Computed values

[RPBE on rescaled r2SCAN geometries] Mo (space group Im-3m, cubic), Cu-Cl pair (Cu on Mo's site and Cl on Mo's site), 108-site supercell, 2.98 Å apart on lattice sites 2.73 Å apart, no shared host neighbours (remark: the same calculation in r2SCAN missed its lab check on indium's pairs in Cu and Ag): binding energy (positive for attraction) = 0.128 eV
[RPBE on rescaled r2SCAN geometries] Ru (space group P63/mmc, hexagonal), Si-C pair (Si on Ru's site and interstitial C), 96-atom host supercell (remark: not checked against measurements; the interaction reaches far, so further shells and periodic images may matter): binding energy of the lowest-energy configuration found (positive = attractive) = 0.115 eV